Simulation summary

1. gas-phase ion-pair formation e⁻ + LaCp2(SiH3) → LaCp(SiH3)⁺ (rearranged) + Cp⁻ + e⁻: r²SCAN-D4//ωB97X-D3(BJ) (remark: not checked against measurements) thermochemical threshold E$_{th}$(0 K) 7.45 eV
2. gas-phase dissociative ionization e⁻ + W(CO)5(SMe2) → W(CO)5 + Me2S⁺ + 2 e⁻: r²SCAN-D4//ωB97X-D3(BJ) (remark: not checked against measurements) thermochemical threshold E$_{th}$(0 K) 10.01 eV
3. gas-phase dissociative electron attachment e⁻ + Hf(iPr)(NMe2)3 → Hf(iPr)(NMe2)2 + NMe2⁻: r²SCAN-D4//ωB97X-D3(BJ) (remark: not checked against measurements) thermochemical threshold E$_{th}$(0 K) 3.58 eV
4. electron-impact dissociative attachment of WCl$_{5}$(NH$_{2}$) gas forming WCl$_{4}$(NH$_{2}$) and Cl⁻: CCSD(T)//ωB97X-D3(BJ) (remark: not checked against measurements; some of this molecule's thresholds have a large triples correction) thermochemical threshold E$_{th}$(0 K) -1.59 eV
5. gas-phase electron-impact process YCl$_{3}$·py + e⁻ → YCl$_{3}$⁺ + py + 2 e⁻, py: pyridine: B2GP-PLYP-D3(BJ)//ωB97X-D3(BJ) (remark: not checked against measurements) thermochemical threshold E$_{th}$(0 K) 12.35 eV
6. process SnCl$_{3}$(NSi$_{2}$H$_{6}$)(g) + e⁻ → SnCl$_{3}$(g) + NSi$_{2}$H$_{6}$⁺(g, rearranged) + 2e⁻: CCSD(T)//ωB97X-D3(BJ) (remark: not checked against measurements) thermochemical threshold E$_{th}$(0 K) 9.26 eV
7. gas-phase dissociative electron attachment e⁻ + AsCl2(OiPr) → AsCl2 + OiPr⁻: CCSD(T)//ωB97X-D3(BJ) (remark: not checked against measurements) thermochemical threshold E$_{th}$(0 K) 1.56 eV
8. gas-phase dissociative ionization e⁻ + CoCp(CO)(py) → CoCp(CO) + pyridine⁺ + 2 e⁻, py: pyridine: ωB97M-V//ωB97X-D3(BJ) (remark: not checked against measurements; a ground state's spin is unsure) thermochemical threshold E$_{th}$(0 K) 9.77 eV
9. electron-impact dissociative attachment of OsOCl$_{4}$ gas forming OsCl$_{4}$ and O⁻: CCSD(T)//ωB97X-D3(BJ) (remark: not checked against measurements; some of this molecule's thresholds have a large triples correction; a ground state's spin is unsure) thermochemical threshold E$_{th}$(0 K) 3.41 eV
10. SiH3⁻ formation from gaseous Mn(SiH3)(CO)5 by electron-induced ion-pair dissociation, leaving Mn(CO)5⁺: PBE0-D3(BJ)//ωB97X-D3(BJ) (remark: not checked against measurements; the double hybrid and the other functionals disagree) thermochemical threshold E$_{th}$(0 K) 8.79 eV
11. gas-phase dissociative ionization e⁻ + Te(OiPr)2 → Te(OiPr) + OiPr⁺ (rearranged) + 2 e⁻: CCSD(T)//ωB97X-D3(BJ) (remark: not checked against measurements) thermochemical threshold E$_{th}$(0 K) 8.25 eV
12. electron-impact dissociative ionization of gaseous TaCl$_{4}$(Me-amd) to TaCl$_{4}$⁺ and neutral Me-amd, with 2 electrons leaving, Me-amd: N,N'-dimethylacetamidinato: ωB97M-V//ωB97X-D3(BJ) (remark: not checked against measurements) thermochemical threshold E$_{th}$(0 K) 11.26 eV
13. gas-phase dissociative ionization e⁻ + Ta(NMe2) → Ta + NMe2⁺ (rearranged) + 2 e⁻: PBE0-D3(BJ)//ωB97X-D3(BJ) (remark: not checked against measurements; an atom's spin-orbit lowering may be too small) thermochemical threshold E$_{th}$(0 K) 9.46 eV
14. gas-phase ion-pair formation e⁻ + GaBr3(NCMe) → GaBr3⁻ + MeCN⁺ + e⁻, NCMe: acetonitrile: CCSD(T)//ωB97X-D3(BJ) (remark: not checked against measurements) thermochemical threshold E$_{th}$(0 K) 11.00 eV
15. gas-phase ion-pair formation e⁻ + MgCp(vinyl) → Mg(vinyl)⁺ + Cp⁻ + e⁻: ωB97M-V//ωB97X-D3(BJ) (remark: not checked against measurements) thermochemical threshold E$_{th}$(0 K) 8.51 eV
16. gas-phase dissociative ionization e⁻ + CoCp(OH2) → Co(OH2) + Cp⁺ + 2 e⁻: CCSD(T)//ωB97X-D3(BJ) (remark: not checked against measurements; a large triples correction) thermochemical threshold E$_{th}$(0 K) 12.09 eV